DFT results

orthorhombic NiGe in Pnma / r2SCAN meta-GGA / energy released in the reaction with solid sulfur 0.73 eV per S atom / mass of S taken up in step 1 relative to initial sample mass 24.4 %